Computed values

Sm3Cu3Sb4 (#220) by DFT-HSE06 -> average volume per atom 22.6 Å³/atom
Tl4SiS4 (#9) by r2SCAN+rVV10 -> shear modulus 8 GPa, tensile modulus 22 GPa